Calculated properties

r²SCAN predicts that an O atom (bonded to 1 In and 2 Zn; 3.00 Å from the defect) at interstitial H (charge +1; as a hydroxyl; nearest metals Zn at 2.5 Å, Ga at 2.5 Å, In at 2.6 Å, In at 3.4 Å and In at 3.4 Å) in a-InGaZnO4 (remark: not checked against measurements; a learned potential made the glass; without the cell's charged background, about 0.2 eV higher per unit of positive charge; with the core hole its sign may differ) has an initial-state oxygen 1s core-electron binding energy minus its mean value in the film without defects of -0.59 eV and an initial-state O 1s core-level binding energy shift relative to the same atom in the defect-free structure of 0.15 eV.